DFT-HSE06 gives the Zn(Al)–Ti(Al) center in w-aluminium nitride (charge -1, spin 1/2, about Cs symmetry) a total spin population on the Al atoms of 0.05 electrons, a total spin population on the N atoms of 0.07 electrons, a total spin population on the Ti atoms of 0.88 electrons and a total spin population on the Zn atoms of 0.00 electrons.
DD-PBE0 on HSE06 geometries gives the Mg(Al)–C(Al) center in alpha-aluminum(III) oxide (charge +2, spin 1, about C1 symmetry) a total spin population on the Al atoms of -0.04 electrons, a total spin population on the C atoms of 0.00 electrons, a total spin population on the Mg atoms of 0.00 electrons and a total spin population on the O atoms of 2.04 electrons.